DFT results

F adatom on clean Pd(111), coverage of 0.95 × 10¹⁴ cm⁻² by rev-vdW-DF2 (remark: the same calculation in r2SCAN+rVV10 missed its lab check) → adsorption energy (negative if bound) -3.37 eV, adsorption energy (against half a free F2 molecule) -2.18 eV
dissociation of C5F10O into (CF3)2CFC(O)CF2 and F in the gas phase, parent molecule: perfluoro(3-methyl-2-butanone) by B2GP-PLYP-D3(BJ)//ωB97X-D3(BJ) (remark: not checked against measurements) → bond dissociation energy at 0 K 4.77 eV
CO/SiO2 (single molecule on a pristine free-standing hexagonal bilayer), at the equilibrium physisorption geometry by HSE06-D3(BJ) on r2SCAN+rVV10 geometries → calculated gap between the filled and empty levels at Γ (in a periodic sheet of 84 atoms) 7.35 eV
reactant-side complex (gas-phase oxidative addition, PtCl2(CO) + Si2H6 → Pt(SiH3)2Cl2(CO)), spin-zero state by ωB97M-V//ωB97X-D3(BJ) (remark: not checked against measurements) → enthalpy at 298 K relative to the separated reactants -137.7 kJ/mol
amorphous InGaZnO4, O atom (bonded to 2 In and 2 Zn; 3.55 Å from the defect) at an O vacancy holding two H (charge +2; as one H on metal and a hydroxyl; the missing O was bonded to 3 In and 1 Zn; nearest metals In at 2.0 Å, In at 2.3 Å, In at 2.4 Å, Zn at 2.4 Å and Zn at 3.0 Å) by LAK on r2SCAN geometries (remark: such values missed their lab check; a learned potential made the glass) → quadrupole coupling C_Q of ¹⁷O 1.36 MHz
coherent epitaxial Os film on V(100) by r2SCAN+rVV10 → biaxial misfit strain (positive if stretched) (against bcc (100) at the same volume per atom) -1.8 %
a-In–Ga–Zn–O with cation ratio In:Ga:Zn = 3:1:1, O atom (bonded to 2 In, 1 Ga and 1 Zn; to 2 In and 1 Zn without the defect; 1.64 Å from the defect) at an O vacancy holding one H (charge -1; as H on metal; the missing O was bonded to 2 In and 1 Zn; nearest metals Ga at 1.1 Å, Zn at 1.8 Å, Zn at 2.0 Å, In at 3.3 Å and Zn at 3.4 Å) by HSE06 on r2SCAN geometries (remark: such values missed their lab check; a learned potential made the glass; it may ionize in a larger cell; metals trap two of the electrons, and in HSE06 such forms are almost never as stable as charge +1) → quadrupole coupling C_Q of ¹⁷O -2.75 MHz
amorphous HfO2/amorphous In3GaZn2O8 heterostructure, O atom (bonded to 1 H at 0.99 Å, 1 Ga at 2.08 Å, 1 In at 2.27 Å and 1 Hf at 2.33 Å; bonded to the added H; 2.0 Å into the amorphous In3GaZn2O8 from the interface) at N on O's site with added H (charge +3; spin moment 1 μB; 1.8 Å into the amorphous In3GaZn2O8 from the interface) in a stack by r2SCAN ΔSCF on HSE06 geometries (remark: atoms' shifts narrowly missed their lab check; one small model of the interface; the mean of any spin-split line; includes a wider rearrangement of the stack; atoms move off their sites; a lower structure may be missing) → core-level O 1s binding-energy shift (relative to the same atom without the defect) 2.24 eV
asymmetric CSL grain boundary in bcc Mo (Σ = 27, 35.4°, (1 -4 1)/(-11 -4 5)) with an C interstitial, MLIP stability rank 36/67 (rank 1 most stable), solute coverage 0.79 atoms/nm² by DFT (r2SCAN) (remark: not checked against measurements) → segregation energy from its most stable site in bulk Mo (negative if bound) -0.98 eV
O interstitial in amorphous In-Ga-Zn-O (In:Ga:Zn = 3:1:2), at a site where it rests at charge 0 as a peroxide ion, with O bonded to Ga at 1.92 Å, Zn at 1.98 Å, and O bonded to Ga at 2.02 Å, Ga at 2.09 Å, Fermi level at the conduction band minimum, against ½O2 by HSE06 (relaxed in HSE06) (remark: a learned potential made the glass; not checked against measurements, and a related check on crystals missed; one site in one model) → formation energy (charge 0) 0.84 eV, formation energy (charge -1) 0.88 eV, formation energy (charge -2) -0.41 eV
pair of neutral B and Pb atoms in vacuum, lowest-lying state found, measured from the free-atom dissociation limit by scalar-relativistic MP2 (remark: not checked against measurements; lacks spin-orbit coupling, which matters here) → interaction energy (0.8 Å apart) 142.5 eV, interaction energy (0.9 Å apart) 88.79 eV, interaction energy (1 Å apart) 56.50 eV, interaction energy (1.1 Å apart) 36.28 eV, interaction energy (1.2 Å apart) 23.15 eV, interaction energy (1.3 Å apart) 14.51 eV
Ga-Zn-O in the amorphous phase (Ga:Zn at. ratio 2:1), Ga atom (neighbours O at 1.83, 1.88 and 1.90 Å; H at 1.84 Å; nearest metal Ga at 2.75 Å; 1.64 Å from the defect) at an O vacancy holding one H (charge 0; as H on metal; the missing O was bonded to 3 Ga; nearest metals Ga at 1.6 Å, Ga at 1.9 Å, Ga at 2.1 Å, Ga at 3.6 Å and Ga at 3.6 Å) by LAK on r2SCAN geometries (remark: not checked against measurements; a learned potential made the glass; the isotropic part lacks core polarization; this form is never the stable one in HSE06) → isotropic ⁶⁹Ga hyperfine coupling 967 MHz, principal ⁶⁹Ga hyperfine value (smallest in size) 923 MHz, principal ⁶⁹Ga hyperfine value (middle in size) 929 MHz, principal ⁶⁹Ga hyperfine value (largest in size) 1050 MHz